r2SCAN meta-GGA predicts that the Σ17 (530)[001] symmetric tilt grain boundary in CsCl-type RuAl has a minimum Al-Al internuclear distance of 2.62 angstrom, a minimum Al-Ru distance of 2.39 angstrom and a minimum Ru-Ru internuclear distance of 2.59 angstrom. r2SCAN meta-GGA gives the Σ29 (520)[001] symmetric tilt grain boundary in fcc Al a minimum Al-Al internuclear distance of 2.51 angstrom. r2SCAN meta-GGA gives the Σ37 (610)[001] symmetric tilt grain boundary in CsCl-type RhAl a minimum Al-Al internuclear distance of 2.62 angstrom, a minimum Al-Rh distance of 2.45 angstrom and a minimum Rh-Rh internuclear distance of 2.59 angstrom. rev-vdW-DF2 predicts that L12 Al3Sc [Pm-3m] has a closest Al–Al separation of 2.895 angstrom and a minimum Al-Sc distance of 2.895 angstrom. r2SCAN meta-GGA gives the Σ33 (225)[1-10] symmetric tilt grain boundary in CsCl-type NiAl (remark: a lower structure may exist; may depend on the cell's size) a minimum Al-Al internuclear distance of 2.62 angstrom, a minimum Al-Ni distance of 2.29 angstrom and a minimum Ni-Ni internuclear distance of 2.42 angstrom. r2SCAN meta-GGA predicts that the Σ41 (443)[1-10] symmetric tilt grain boundary in CsCl-type IrAl (remark: may depend on the cell's size) has a minimum Al-Al internuclear distance of 2.43 angstrom, a minimum Al-Ir distance of 2.39 angstrom and a minimum Ir-Ir internuclear distance of 2.67 angstrom.